We ran r²SCAN on V(N) (q = 0) in Al4CN2O (I-42m) (40-atom host supercell, chemical potentials taken from the elemental phases) and found that its formation energy is 6.0 eV.

We ran MACE-MPA-0 (machine-learned potential) on Cs2MnCl4Br2 (I4/mmm) and found that its bulk modulus is 6 GPa.

We ran HSE06 on the (11-20) face of TiNb2Ru3 (P-3m1) (thickness t = 8.8 Å) (remark: doubtful: it includes the strain energy of another functional's geometry) and found that its surface energy is 2.1 J/m².

When the (0001) surface of BaMg3 (P63/mmc) (8.0 Å film) is calculated with LDA, the work function is 2.6 eV.

We ran r2SCAN+rVV10 on V(S) (q = 0) (site 1 of 7) in TaMo3S7Te (P3m1) (36 atoms per supercell) and found that its mean outward shift of the defect site's first shell of neighbours is 0.206 Å and its largest shift of a host atom is 0.418 Å.

When V(Zr) (q = 0) in a sheet of Zr2TiS6 (27 atoms per supercell) is calculated with r²SCAN (remark: doubtful), the ionization potential is 6.7 eV.

When the (010) face of MgBe2S3 (Cc) (thickness t = 5.5 Å) is calculated with LAK, the ionization potential is 6.2 eV.

We ran PET-OMAD-S (machine-learned potential) on Zr2AgAuZn4 (Amm2) and found that its energy of mixing from ZrAuZn2 and ZrAgZn2 in the Cmcm structure is 0.503 meV/atom.

We ran r2SCAN+D3(BJ) on a neutral Mg-on-La antisite in Ca2Mg3La (P4/mmm) (72-atom cell) and found that its density of states within about 0.4 eV of the Fermi level is 0.853 states/eV per atom.

When the (100) face of AgNbSe3 (Cmcm) (thickness t = 5.2 Å) is calculated with r²SCAN, the theoretical band gap is 0.0 eV.

When Fe(Si) in Co2Si (Pnma) (with 12.5% iron) is calculated with HSE06 (remark: doubtful: the cell isn't fully relaxed), the density of states within about 0.4 eV of the Fermi level is 0.167 states/eV per atom, the spin polarisation near the Fermi level is 34.96 %, the net spin moment of the cell is 26 μB and the largest spin moment on one atom is 3.328 μB.

When the (010) face of Zr2NiS4 (Cm) (thickness t = 9.1 Å) is calculated with LDA (remark: doubtful: it includes the strain energy of another functional's geometry), the surface energy is 1.2 J/m².

When the (0001) face of Co2AlGe2 (P-3m1) (thickness t = 4.7 Å) is calculated with r²SCAN, the work function is 5.0 eV.

We ran r²SCAN on a neutral Br vacancy (site 1 of 3) in CsGaBr4 (Pnma) (24-atom cell, from the pure elements) (remark: doubtful: it includes the strain energy of another functional's geometry) and found that its formation energy is 2.8 eV.

When IrCo2Al4 (R-3m) is calculated with PBEsol, the volume is 13 Å³ per atom.

When W(Mo) in Cr3Si-type Mo3Si (1 of 24 replaced) is calculated with r2SCAN+SOC (remark: doubtful: it includes the strain energy of another functional's geometry), the substitution energy is 0.4 eV.